amorphous SiO₂ surface with an OH density of 4.1 nm⁻², reaction O-H* + Hf(NMe2)4 → O-Hf(NMe2)3* + HNMe2 (Hf(NMe2)4 = tetrakis(dimethylamido)hafnium) at a full inhibitor layer of pivalic acid (bound by tBuCOOH + OH* → C5H9O2* + H2O; 2.8 per nm²), less one molecule per cell,, 1.45 nm² cell | optB88-vdW//r2SCAN+rVV10 (remark: not checked against measurements; from a constrained structure, not a true saddle; one patch of a glass that a learned potential made; the slab has a lower form; the true top may be higher) | saddle-point energy relative to the isolated reactants -0.94 eV | reaction barrier from the adsorbed state 0.38 eV
a-InGaZnO₄ at a low density of 5.24 g/cm³, Zn atom (neighbours O at 1.86, 1.87 and 2.04 Å; nearest metal Zn at 3.18 Å; 3.69 Å from the defect) at interstitial H (charge +1; as a hydroxyl; nearest metals Zn at 2.4 Å, Zn at 2.4 Å, In at 2.7 Å, In at 2.7 Å and In at 2.7 Å) | LAK on r2SCAN geometries (remark: such values missed their lab check; a learned potential made the glass) | C_Q (e²qQ/h) of ⁶⁷Zn 49.2 MHz | EFG asymmetry parameter η 0.62